Relaxed structures from a DFT study of Ti(OiPr)4 adsorbed on bare wurtzite ZnO(10-10)

They can include metastable forms and reference structures, such as a clean host or a free molecule. Learned potentials proposed many of the starting structures, and made any amorphous part.

A slab (C12H28O92TiZn88), relaxed in r2SCAN+rVV10 with the first 88 atoms held:
221
Lattice="14.2002 0 0 -4.99 12.9838 0 0 0 33" pbc="T T F"
O 3.46 1.016 5
O 9.461 2.196 5
O 1.262 3.377 5
O 7.263 4.557 5
O -0.936 5.737 5
O 5.065 6.918 5
O 11.066 8.098 5
O 2.867 9.278 5
O 8.868 10.459 5
O 0.668 11.639 5
O 6.67 12.819 5
Zn 12.986 1.065 5.344
Zn 4.787 2.246 5.344
Zn 10.788 3.426 5.344
Zn 2.588 4.606 5.344
Zn 8.589 5.787 5.344
Zn 0.39 6.967 5.344
Zn 6.391 8.148 5.344
Zn -1.808 9.328 5.344
Zn 4.193 10.508 5.344
Zn -4.006 11.688 5.344
Zn 1.995 12.869 5.344
Zn 10.117 0.603 5.815
Zn 1.917 1.783 5.815
Zn 7.918 2.964 5.815
Zn -0.281 4.144 5.815
Zn 5.72 5.324 5.815
Zn -2.479 6.505 5.815
Zn 3.522 7.685 5.815
Zn 9.523 8.865 5.815
Zn 1.324 10.046 5.815
Zn 7.325 11.226 5.815
Zn -0.875 12.406 5.815
O 0.483 0.443 5.964
O 6.484 1.623 5.964
O 12.485 2.803 5.964
O 4.286 3.984 5.964
O 10.287 5.164 5.964
O 2.088 6.344 5.964
O 8.089 7.525 5.964
O -0.11 8.705 5.964
O 5.891 9.885 5.964
O -2.308 11.066 5.964
O 3.693 12.246 5.964
O 10.58 1.04 7.765
O 2.381 2.22 7.765
O 8.382 3.401 7.765
O 0.182 4.581 7.765
O 6.184 5.761 7.765
O -2.016 6.942 7.765
O 3.985 8.122 7.765
O 9.986 9.303 7.765
O 1.787 10.483 7.765
O 7.788 11.663 7.765
O -0.411 12.844 7.765
Zn 0.013 0.011 7.878
Zn 6.014 1.191 7.878
Zn 12.015 2.372 7.878
Zn 3.816 3.552 7.878
Zn 9.817 4.732 7.878
Zn 1.617 5.912 7.878
Zn 7.619 7.093 7.878
Zn -0.581 8.273 7.878
Zn 5.42 9.454 7.878
Zn -2.779 10.634 7.878
Zn 3.222 11.814 7.878
Zn 3.03 0.621 8.675
Zn 9.03 1.801 8.675
Zn 0.831 2.982 8.675
Zn 6.832 4.162 8.675
Zn -1.367 5.343 8.675
Zn 4.634 6.523 8.675
Zn 10.635 7.703 8.675
Zn 2.436 8.883 8.675
Zn 8.437 10.064 8.675
Zn 0.238 11.244 8.675
Zn 6.239 12.425 8.675
O 7.588 0.453 8.758
O -0.611 1.634 8.758
O 5.39 2.814 8.758
O 11.391 3.994 8.758
O 3.191 5.175 8.758
O 9.192 6.355 8.758
O 0.993 7.535 8.758
O 6.994 8.716 8.758
O -1.205 9.896 8.758
O 4.796 11.076 8.758
O -3.403 12.257 8.758
O 0.703 11.674 10.546
Zn 7.133 0.035 10.639
O 3.486 1.058 10.551
Zn 13.14 1.198 10.642
O 9.498 2.21 10.559
Zn 4.93 2.404 10.641
O 1.288 3.404 10.567
Zn 10.947 3.556 10.64
O 7.284 4.589 10.558
Zn 2.728 4.756 10.643
O -0.922 5.772 10.563
Zn 8.733 5.935 10.638
O 5.076 6.957 10.562
Zn 0.521 7.114 10.64
O -3.117 8.121 10.552
Zn 6.533 8.296 10.641
O 2.869 9.319 10.571
Zn -1.675 9.447 10.616
O 8.905 10.461 10.568
Zn 4.332 10.648 10.641
Zn -3.871 11.82 10.628
O 6.707 12.832 10.565
Zn 10.12 0.587 11.439
Zn 7.938 2.979 11.434
Zn -0.289 4.153 11.442
Zn 5.72 5.341 11.442
Zn 3.504 7.698 11.445
Zn -0.87 12.413 11.423
O 6.496 1.649 11.533
Zn 1.924 1.783 11.457
O 10.274 5.148 11.529
Zn 11.683 6.506 11.464
O 8.073 7.527 11.544
Zn 9.53 8.834 11.498
Zn 1.304 10.076 11.474
O -2.296 11.062 11.524
Zn 7.337 11.205 11.45
O 0.494 0.438 11.555
O 12.496 2.796 11.557
O 4.282 4.004 11.56
O 2.074 6.358 11.557
O -0.124 8.728 11.561
O 5.88 9.893 11.559
O 3.683 12.247 11.562
O -2.029 6.94 13.327
O -0.418 12.861 13.286
O 10.572 1.016 13.36
Zn 6.008 1.213 13.45
O 2.38 2.222 13.374
O 8.399 3.402 13.354
O 0.182 4.579 13.364
O 6.206 5.784 13.353
O 3.973 8.134 13.363
Zn -0.595 8.242 13.44
O 10.012 9.281 13.373
O 1.729 10.494 13.389
Zn -2.809 10.656 13.383
O 7.803 11.642 13.362
Zn 0.034 0.001 13.49
Zn 12.017 2.354 13.499
Zn 3.808 3.576 13.503
Zn 9.838 4.774 13.483
Zn 1.615 5.925 13.499
Zn 7.682 7.117 13.501
Zn 5.439 9.452 13.506
Zn 3.214 11.809 13.5
Zn 6.699 4.037 13.945
Zn 8.868 1.649 13.956
Zn 0.667 2.835 13.964
Zn -1.524 5.222 13.971
Zn 4.505 6.394 13.958
Zn 2.291 8.768 14.003
Zn 8.334 9.913 14.048
Zn 6.098 12.256 13.959
Zn 2.934 0.507 14.053
Zn 0.204 11.293 14.235
O 7.529 0.423 14.318
O 13.563 1.582 14.329
O 5.369 2.806 14.303
O 11.366 3.953 14.295
O 3.167 5.178 14.331
O 9.229 6.371 14.291
O 0.944 7.53 14.309
O 6.974 8.69 14.335
O 4.755 11.043 14.327
O -3.388 12.224 14.304
Zn 10.616 7.655 14.362
O -1.271 9.857 14.387
H 9.499 11.134 15.631
H 4.184 1.301 15.706
O -2.683 8.252 16.015
H 1.848 9.842 16.106
O -0.384 11.542 16.068
H 11.591 5.476 16.182
Ti -1.525 9.876 16.297
H -1.065 6.316 16.564
H 9.4 6.683 16.592
H 0.85 7.563 16.571
C 9.145 10.845 16.629
H 0.96 12.971 16.636
H 2.939 0.429 16.706
C 3.966 0.805 16.666
H 8.982 9.767 16.696
H 8.202 11.357 16.833
C -2.079 6.096 16.915
H 2.979 8.677 16.853
C -0.049 12.644 16.919
C 2.064 9.258 17.009
C -2.839 7.39 17.163
C 0.904 8.332 17.349
O -0.324 9.046 17.34
H 4.071 1.596 17.412
O -2.748 10.665 17.36
C 9.897 7.128 17.46
H -3.84 12.376 17.482
C -3.982 11.294 17.618
H 9.379 8.048 17.732
H -2.001 5.503 17.829
H 2.258 9.981 17.803
H -2.386 7.907 18.016
H 9.81 6.435 18.301
C -0.051 12.232 18.381
H 0.605 11.377 18.541
C 1.074 7.691 18.714
H -1.055 11.951 18.701
H 2.003 7.119 18.752
H 0.243 7.017 18.923
H 5.289 0.077 18.999
C 9.825 11.019 19.059
H 9.676 9.948 19.211
H 8.898 11.538 19.311
H 1.103 8.457 19.493
H -3.59 11.355 19.738

A slab (C12H28O92TiZn88), relaxed in r2SCAN+rVV10 with the first 88 atoms held:
221
Lattice="14.2002 0 0 -4.99 12.9838 0 0 0 33" pbc="T T F"
O 3.46 1.016 5
O 9.461 2.196 5
O 1.262 3.377 5
O 7.263 4.557 5
O -0.936 5.737 5
O 5.065 6.918 5
O 11.066 8.098 5
O 2.867 9.278 5
O 8.868 10.459 5
O 0.668 11.639 5
O 6.67 12.819 5
Zn 12.986 1.065 5.344
Zn 4.787 2.246 5.344
Zn 10.788 3.426 5.344
Zn 2.588 4.606 5.344
Zn 8.589 5.787 5.344
Zn 0.39 6.967 5.344
Zn 6.391 8.148 5.344
Zn -1.808 9.328 5.344
Zn 4.193 10.508 5.344
Zn -4.006 11.688 5.344
Zn 1.995 12.869 5.344
Zn 10.117 0.603 5.815
Zn 1.917 1.783 5.815
Zn 7.918 2.964 5.815
Zn -0.281 4.144 5.815
Zn 5.72 5.324 5.815
Zn -2.479 6.505 5.815
Zn 3.522 7.685 5.815
Zn 9.523 8.865 5.815
Zn 1.324 10.046 5.815
Zn 7.325 11.226 5.815
Zn -0.875 12.406 5.815
O 0.483 0.443 5.964
O 6.484 1.623 5.964
O 12.485 2.803 5.964
O 4.286 3.984 5.964
O 10.287 5.164 5.964
O 2.088 6.344 5.964
O 8.089 7.525 5.964
O -0.11 8.705 5.964
O 5.891 9.885 5.964
O -2.308 11.066 5.964
O 3.693 12.246 5.964
O 10.58 1.04 7.765
O 2.381 2.22 7.765
O 8.382 3.401 7.765
O 0.182 4.581 7.765
O 6.184 5.761 7.765
O -2.016 6.942 7.765
O 3.985 8.122 7.765
O 9.986 9.303 7.765
O 1.787 10.483 7.765
O 7.788 11.663 7.765
O -0.411 12.844 7.765
Zn 0.013 0.011 7.878
Zn 6.014 1.191 7.878
Zn 12.015 2.372 7.878
Zn 3.816 3.552 7.878
Zn 9.817 4.732 7.878
Zn 1.617 5.912 7.878
Zn 7.619 7.093 7.878
Zn -0.581 8.273 7.878
Zn 5.42 9.454 7.878
Zn -2.779 10.634 7.878
Zn 3.222 11.814 7.878
Zn 3.03 0.621 8.675
Zn 9.03 1.801 8.675
Zn 0.831 2.982 8.675
Zn 6.832 4.162 8.675
Zn -1.367 5.343 8.675
Zn 4.634 6.523 8.675
Zn 10.635 7.703 8.675
Zn 2.436 8.883 8.675
Zn 8.437 10.064 8.675
Zn 0.238 11.244 8.675
Zn 6.239 12.425 8.675
O 7.588 0.453 8.758
O -0.611 1.634 8.758
O 5.39 2.814 8.758
O 11.391 3.994 8.758
O 3.191 5.175 8.758
O 9.192 6.355 8.758
O 0.993 7.535 8.758
O 6.994 8.716 8.758
O -1.205 9.896 8.758
O 4.796 11.076 8.758
O -3.403 12.257 8.758
O -3.109 8.117 10.549
O 0.695 11.681 10.55
Zn 7.126 0.041 10.636
O 3.499 1.025 10.576
Zn 13.146 1.208 10.644
O 9.486 2.228 10.559
Zn 4.928 2.394 10.643
O 1.288 3.403 10.566
Zn 10.942 3.569 10.644
O 7.278 4.581 10.56
Zn 2.731 4.755 10.643
O -0.929 5.773 10.563
Zn 8.733 5.921 10.637
O 5.07 6.951 10.568
Zn 0.52 7.105 10.63
Zn 6.527 8.288 10.639
O 2.885 9.312 10.555
Zn -1.685 9.462 10.618
O 8.91 10.472 10.56
Zn 4.334 10.648 10.633
Zn -3.852 11.819 10.641
O 6.711 12.845 10.558
Zn 10.129 0.609 11.428
Zn 1.926 1.781 11.442
Zn 7.92 2.971 11.448
Zn -0.29 4.159 11.444
Zn 5.715 5.335 11.446
Zn 1.314 10.065 11.442
Zn 7.335 11.215 11.43
O 10.274 5.155 11.547
Zn 11.687 6.508 11.481
O 8.069 7.516 11.535
Zn 3.499 7.701 11.458
O -0.124 8.727 11.533
Zn 9.521 8.826 11.458
O 5.886 9.897 11.542
O 3.699 12.265 11.525
Zn -0.85 12.394 11.489
O 0.496 0.44 11.555
O 6.477 1.634 11.563
O 12.493 2.804 11.555
O 4.279 3.994 11.562
O 2.072 6.356 11.55
O -2.291 11.06 11.565
O 10.587 1.042 13.346
O -2.018 6.955 13.346
O 9.991 9.286 13.323
O 1.769 10.483 13.313
O 7.794 11.656 13.35
O 2.385 2.212 13.368
O 8.392 3.421 13.36
O 0.183 4.595 13.354
O 6.199 5.765 13.361
O 3.959 8.131 13.373
Zn -0.561 8.245 13.396
Zn -2.812 10.629 13.441
Zn 3.216 11.816 13.436
O -0.409 12.773 13.415
Zn 0.022 0.01 13.494
Zn 5.994 1.185 13.495
Zn 12.024 2.386 13.504
Zn 3.808 3.574 13.509
Zn 9.836 4.791 13.511
Zn 1.621 5.941 13.49
Zn 7.678 7.094 13.493
Zn 5.414 9.457 13.48
Zn 8.885 1.673 13.944
Zn 8.305 9.907 13.947
Zn 6.093 12.281 13.943
Zn 2.897 0.488 14.008
Zn 0.675 2.854 13.951
Zn 6.678 4.013 13.96
Zn -1.516 5.236 14.027
Zn 4.503 6.398 13.965
Zn 2.299 8.807 14.075
O 7.564 0.427 14.286
O 13.572 1.603 14.324
O 5.35 2.782 14.321
O 11.365 3.972 14.322
O 3.162 5.176 14.328
O 9.227 6.39 14.319
O 0.955 7.543 14.314
Zn 10.613 7.679 14.318
O 6.954 8.685 14.281
O 4.756 11.062 14.291
Zn 0.257 11.198 14.3
O -3.418 12.212 14.309
O -1.293 9.805 14.424
H -0.34 6.167 15.655
H 3.175 10.374 15.811
O -2.963 8.411 16.061
H 8.504 8.814 16.054
O 0.414 10.565 16.118
H -1.242 12.899 16.246
Ti -1.3 9.497 16.333
H 2.35 8.864 16.406
H 2.123 12.614 16.388
C -0.807 5.934 16.625
H -1.888 6.074 16.578
H -3.517 11.847 16.581
H 1.767 6.763 16.676
C 2.663 9.886 16.651
H 9.908 7.033 16.79
H 2.506 1.014 16.915
H -0.596 4.895 16.89
C 9.074 8.99 16.972
H 9.419 10.025 17.008
C 3.106 0.12 17.111
C 10.256 8.038 17.065
C 1.447 10.689 17.095
O -0.464 8.23 17.309
C 1.791 12.148 17.323
H 3.406 9.806 17.449
O -2.039 10.713 17.436
C -2.793 11.919 17.401
C -0.161 6.891 17.625
C 1.343 6.679 17.678
H 0.926 12.693 17.699
H 8.376 8.828 17.797
H 3.768 0.33 17.954
H 1.056 10.25 18.021
H 1.565 5.681 18.061
H 2.597 12.237 18.055
H 1.809 7.414 18.336
H -2.572 7.254 18.547
C 10.823 7.98 18.472
H -0.58 6.695 18.623
H 0.885 0.014 18.728
C -3.509 12.083 18.731
H -3.004 8.951 18.796
H -4.173 11.24 18.921
H 10.028 7.668 19.152
H -2.783 12.14 19.544

A slab (C12H28O92TiZn88), relaxed in r2SCAN+rVV10 with the first 88 atoms held:
221
Lattice="14.2002 0 0 -4.99 12.9838 0 0 0 33" pbc="T T F"
O 3.46 1.016 5
O 9.461 2.196 5
O 1.262 3.377 5
O 7.263 4.557 5
O -0.936 5.737 5
O 5.065 6.918 5
O 11.066 8.098 5
O 2.867 9.278 5
O 8.868 10.459 5
O 0.668 11.639 5
O 6.67 12.819 5
Zn 12.986 1.065 5.344
Zn 4.787 2.246 5.344
Zn 10.788 3.426 5.344
Zn 2.588 4.606 5.344
Zn 8.589 5.787 5.344
Zn 0.39 6.967 5.344
Zn 6.391 8.148 5.344
Zn -1.808 9.328 5.344
Zn 4.193 10.508 5.344
Zn -4.006 11.688 5.344
Zn 1.995 12.869 5.344
Zn 10.117 0.603 5.815
Zn 1.917 1.783 5.815
Zn 7.918 2.964 5.815
Zn -0.281 4.144 5.815
Zn 5.72 5.324 5.815
Zn -2.479 6.505 5.815
Zn 3.522 7.685 5.815
Zn 9.523 8.865 5.815
Zn 1.324 10.046 5.815
Zn 7.325 11.226 5.815
Zn -0.875 12.406 5.815
O 0.483 0.443 5.964
O 6.484 1.623 5.964
O 12.485 2.803 5.964
O 4.286 3.984 5.964
O 10.287 5.164 5.964
O 2.088 6.344 5.964
O 8.089 7.525 5.964
O -0.11 8.705 5.964
O 5.891 9.885 5.964
O -2.308 11.066 5.964
O 3.693 12.246 5.964
O 10.58 1.04 7.765
O 2.381 2.22 7.765
O 8.382 3.401 7.765
O 0.182 4.581 7.765
O 6.184 5.761 7.765
O -2.016 6.942 7.765
O 3.985 8.122 7.765
O 9.986 9.303 7.765
O 1.787 10.483 7.765
O 7.788 11.663 7.765
O -0.411 12.844 7.765
Zn 0.013 0.011 7.878
Zn 6.014 1.191 7.878
Zn 12.015 2.372 7.878
Zn 3.816 3.552 7.878
Zn 9.817 4.732 7.878
Zn 1.617 5.912 7.878
Zn 7.619 7.093 7.878
Zn -0.581 8.273 7.878
Zn 5.42 9.454 7.878
Zn -2.779 10.634 7.878
Zn 3.222 11.814 7.878
Zn 3.03 0.621 8.675
Zn 9.03 1.801 8.675
Zn 0.831 2.982 8.675
Zn 6.832 4.162 8.675
Zn -1.367 5.343 8.675
Zn 4.634 6.523 8.675
Zn 10.635 7.703 8.675
Zn 2.436 8.883 8.675
Zn 8.437 10.064 8.675
Zn 0.238 11.244 8.675
Zn 6.239 12.425 8.675
O 7.588 0.453 8.758
O -0.611 1.634 8.758
O 5.39 2.814 8.758
O 11.391 3.994 8.758
O 3.191 5.175 8.758
O 9.192 6.355 8.758
O 0.993 7.535 8.758
O 6.994 8.716 8.758
O -1.205 9.896 8.758
O 4.796 11.076 8.758
O -3.403 12.257 8.758
O -3.1 8.135 10.546
Zn 7.144 0.016 10.64
O 3.481 1.046 10.558
Zn 13.126 1.216 10.643
O 9.474 2.232 10.563
Zn 4.931 2.393 10.638
O 1.277 3.413 10.561
Zn 10.919 3.572 10.64
O 7.281 4.58 10.552
Zn 2.731 4.756 10.64
O -0.932 5.777 10.57
Zn 8.724 5.905 10.618
O 5.102 6.921 10.567
Zn 0.53 7.108 10.642
Zn 6.528 8.278 10.629
O 2.904 9.292 10.564
Zn -1.659 9.478 10.638
O 8.896 10.495 10.554
Zn 4.346 10.643 10.641
O 0.704 11.654 10.559
Zn -3.864 11.844 10.641
O 6.694 12.849 10.566
Zn 10.107 0.615 11.444
Zn 1.918 1.798 11.443
Zn -0.296 4.153 11.438
Zn 3.535 7.665 11.45
Zn 9.53 8.868 11.433
Zn 1.328 10.032 11.439
Zn 7.329 11.226 11.449
Zn -0.858 12.419 11.435
O 6.473 1.608 11.529
Zn 7.883 2.967 11.47
O 4.269 3.985 11.542
Zn 5.725 5.292 11.493
Zn -2.5 6.535 11.469
O 8.102 7.52 11.524
O -2.3 11.088 11.538
O 0.48 0.461 11.559
O 12.472 2.817 11.559
O 10.276 5.185 11.563
O 2.079 6.353 11.557
O -0.118 8.708 11.56
O 5.9 9.881 11.551
O 3.703 12.24 11.556
O 8.37 3.404 13.334
O 9.981 9.3 13.303
O 10.577 1.044 13.366
O 2.401 2.237 13.355
O 0.18 4.589 13.355
Zn 9.81 4.699 13.446
O 6.205 5.742 13.367
O -2.064 6.955 13.381
Zn 7.587 7.114 13.385
O 4 8.103 13.364
O 1.78 10.462 13.359
O 7.785 11.666 13.366
O -0.397 12.844 13.354
Zn 0.005 0.032 13.501
Zn 6.034 1.23 13.48
Zn 12.012 2.385 13.506
Zn 3.874 3.573 13.499
Zn 1.64 5.912 13.505
Zn -0.584 8.271 13.499
Zn 5.438 9.448 13.485
Zn -2.788 10.647 13.454
Zn 3.225 11.801 13.499
Zn 2.89 0.489 13.947
Zn 8.871 1.686 13.981
Zn 0.701 2.851 13.963
Zn -1.51 5.225 13.963
Zn 4.531 6.373 14.041
Zn 2.296 8.719 13.961
Zn 8.331 9.948 14.035
Zn 0.076 11.094 13.956
Zn 6.074 12.282 13.961
O 7.561 0.414 14.297
O 13.564 1.632 14.33
O 5.423 2.828 14.282
O 11.354 3.997 14.315
O 3.174 5.149 14.335
O 0.955 7.503 14.324
Zn 10.613 7.736 14.254
O 7.001 8.681 14.298
O -1.262 9.867 14.32
O 4.771 11.028 14.327
O -3.429 12.24 14.306
Zn 6.804 4.117 14.355
O 9.126 6.317 14.378
H 5.665 7.704 15.73
H 9.534 10.664 15.676
O 7.65 4.742 16.026
O 10.146 7.908 16.132
H 7.858 1.953 16.17
Ti 8.89 6.306 16.292
H 9.36 2.894 16.52
H 5.631 3.021 16.556
H 12.095 3.865 16.553
H 5.281 6.201 16.65
H -2.84 9.484 16.584
H 8.328 9.673 16.619
C 9.317 10.14 16.621
C 5.37 7.289 16.701
C 8.371 2.605 16.889
C 10.388 9.089 16.906
H 4.404 7.707 16.992
C 7.535 3.848 17.155
O 10.076 5.346 17.216
O 7.708 7.188 17.319
C 6.084 3.497 17.43
H 9.323 10.933 17.372
C 11.966 3.936 17.634
H 5.501 4.381 17.687
C 6.448 7.687 17.707
H 6.519 8.784 17.707
H 8.505 2.017 17.801
H -2.312 6.079 17.764
H 11.386 3.069 17.96
H 7.949 4.374 18.022
C 11.242 5.221 18.004
H -1.259 3.899 18.124
H 6.029 2.802 18.272
C 10.452 8.757 18.385
H -2.965 8.024 18.577
H 9.497 8.354 18.727
H -3.52 9.656 18.961
H 6.065 6.12 19.136
C 6.138 7.209 19.116
C 10.863 5.257 19.475
H 5.193 7.628 19.464
H 10.234 4.396 19.712
H 10.31 6.165 19.715
H 6.929 7.514 19.802
H 11.756 5.214 20.102

The free adsorbate (C12H28O4Ti), relaxed in r2SCAN+rVV10:
45
C12H28O4Ti
Ti 0.129 -0.203 0.09
C 3.68 -0.609 -0.01
C 2.757 -1.34 0.951
C 3.395 -1.554 2.312
O 1.562 -0.599 1.125
H 3.194 -0.466 -0.977
H 3.936 0.372 0.397
H 4.603 -1.171 -0.167
H 2.495 -2.317 0.519
H 3.659 -0.591 2.754
H 2.702 -2.062 2.983
H 4.301 -2.157 2.223
C 0.84 3.143 -2.276
C 1.31 2.313 -1.094
C 1.132 3.041 0.229
O 0.597 1.091 -1.087
H 0.959 2.584 -3.204
H -0.216 3.396 -2.159
H 1.413 4.069 -2.348
H 2.375 2.073 -1.227
H 1.468 2.417 1.061
H 1.705 3.97 0.243
H 0.077 3.285 0.381
C -3.237 0.686 2.354
C -2.227 1.298 1.399
C -2.856 1.705 0.077
O -1.185 0.37 1.18
H -4.021 1.406 2.596
H -3.702 -0.19 1.896
H -2.749 0.377 3.278
H -1.782 2.185 1.873
H -3.314 0.835 -0.401
H -2.1 2.11 -0.599
H -3.629 2.461 0.231
C -0.976 -3.406 -2.349
C -1.114 -2.835 -0.948
C -2.557 -2.517 -0.595
O -0.322 -1.668 -0.857
H -1.54 -4.336 -2.443
H 0.07 -3.608 -2.577
H -1.357 -2.691 -3.081
H -0.721 -3.564 -0.225
H -3.169 -3.42 -0.623
H -2.619 -2.085 0.405
H -2.964 -1.798 -1.309
